DFT results

Compound, Symmetry, Case, Functional, Remark, Result
B2 IrAl, Pm-3m, "Rh substituting for Ir, 1 in 16", DFT-r2SCAN, -, lattice parameter a 2.993 Å; avg. dopant–NN distance (8 neighbors) 2.583 Å; change in cell volume per atom -0.078 %
CdMg4O6Zn, No. 6, -, DFT-HSE06, -, calculated band-gap energy 3.75 eV
P2Pd7SnTe2, No. 139, "arsenic dopant on a tellurium site, 1 in 4", AM05, "doubtful: the average over energy may be far from the value at the Fermi level itself, and can even change the other way", electronic density of states near the Fermi level (within about 0.4 eV) 0.389 states/eV per atom
IrPd3Zn4, P4/mmm, -, SCAN, -, calculated band-gap energy 0.00 eV
BaPdIn, C2/m, "(001) surface, 17.1 Å film", DFT-PBEsol, -, γ_surf 0.47 J/m²
titanium (Ti), No. 191, "tin on a lattice site (14-fold site), 1 in 36", DFT-r2SCAN, -, lattice parameter a 4.580 Å; length of lattice vector c 2.819 Å; avg. dopant–NN distance (14 neighbors) 2.997 Å; change in cell volume per atom 0.311 %
BaKSb, No. 216, "(110) surface, 11.5 Å film", DFT-r2SCAN, -, conduction band minimum below the vacuum level 1.94 eV
dipotassium disulfide (KS), No. 189, "phosphorus dopant on a sulfur site (site 1 of 2), 1 in 18", DFT-r2SCAN, -, lattice parameter a 8.526 Å; length of lattice vector c 5.860 Å; d_avg (doped site to nearest atom) 2.111 Å; change in cell volume per atom 0.779 %
Al3NP2, No. 115, "oxygen dopant on a phosphorus site (site 3 of 3), 1 in 16", DFT-HSE06, -, calculated maximum gap around the Fermi energy 0.610 eV; calculated energy separation between the highest filled and lowest empty states 0.000 eV
Ca2HfO4, Pbam, "(100) surface, 11.4 Å film", DFT-PBEsol, -, γ_surf 1.44 J/m²
Ga4LaNiRh2, No. 166, "neutral gallium-on-nickel antisite, 32-atom cell, from the pure elements", DFT-r2SCAN, -, formation energy 1.65 eV
BiN2SnTi4, No. 187, "(11-20) surface, 4.8 Å film", DFT-PBEsol, -, electron work function 3.75 eV
rutile plumbic oxide, -, "(100) surface, 10.0 Å film", DFT-r2SCAN, -, γ_surf 0.95 J/m²
thortveitite (Sc2Si2O7), C2/m, "V substituting for Sc, 1 in 8", DFT-PBEsol, -, total spin magnetic moment of the cell 2 μ_B; largest atomic spin magnetic moment 1.628 μ_B
SbSe2, No. 12, "sheet, 1 layer", HSE12, -, conduction band minimum below the vacuum level 3.71 eV
Sc2Ni6Si, -, "(100) film, about 8 Å thick (on the ordered crystal's own axes), with Co for the outermost Ni", HSEsol, -, calculated band-gap energy 0.00 eV
BiHfZr, No. 62, "(100) surface, 11.2 Å film", DFT-PBEsol, -, calculated band-gap energy 0.00 eV
ordered Sn0.25Ge0.75, No. 122, "(110) surface, 4.2 Å film, hydrogen-capped", DFT-HSE06, -, calculated band-gap energy 2.34 eV
CdHgSeTe, P3m1, -, DFT-HSE06, -, calculated energy separation between the highest filled and lowest empty states 0.016 eV
Bi3Pd12Pt, No. 123, "neutral palladium vacancy (site 1 of 5), 32-atom cell", DFT-r2SCAN, -, average outward relaxation of the first-neighbor shell around the defect -0.068 Å; maximum host-atom displacement 0.107 Å
Nb2Ta, No. 65, "neutral tantalum-on-niobium antisite (next to 8 Nb), 24-atom cell, Ta-rich", DFT-r2SCAN, -, formation energy 0.03 eV
GaSi2Y2, No. 71, "(100) surface, 8.0 Å film", r2SCAN+D3(BJ), -, γ_surf 1.57 J/m²
As6BaSr8, No. 148, "neutral barium-on-strontium antisite (12-fold site), 30-atom cell, from the pure elements", SevenNet-0+D3(BJ) (machine-learned potential), doubtful: it relaxed to a cell whose proportions differ from the given one's by over 8%, formation energy -0.03 eV
GaIrMgTi, No. 216, -, DFT-PBEsol, -, formation energy -0.57 eV per atom
Ca4LaSTe7Y3, No. 1, close pair, rev-vdW-DF2, -, electronic density of states near the Fermi level (within about 0.4 eV) 0.409 states/eV per atom
Pb2SSe5Sn4, No. 1, "chlorine dopant on a selenium site (site 3 of 5), 1 in 10", PET-OMAD-S (machine-learned potential), -, substitutional energy -0.40 eV
AlBaGaSe4, No. 125, -, DD-r2SCANH, -, calculated band-gap energy 3.43 eV
Y3PtZn3Si2, P-62m, "(10-10) surface, 11.7 Å film", r2SCAN+D3(BJ)-ATM, -, electronic density of states near the Fermi level (within about 0.2 eV) 0.424 states/eV per atom
Al2CaPt, No. 160, "(11-20) surface, 4.3 Å film", DFT-HSE06, doubtful: it includes the strain energy of another functional's geometry, γ_surf 1.17 J/m²
C3FeSc3, No. 63, "neutral iron vacancy, 28-atom cell, from the pure elements", BEEF-vdW, doubtful: it includes the strain energy of another functional's geometry, formation energy 4.32 eV
Pd2AuSe3, P-3m1, "Sb substituting for Au, 1 in 6", PET-OMAD-S (machine-learned potential), -, substitutional energy -1.04 eV
Ga3NiRh2, No. 123, "neutral rhodium vacancy, 24-atom cell", DFT-HSE06, -, electronic density of states near the Fermi level (within about 0.4 eV) 0.306 states/eV per atom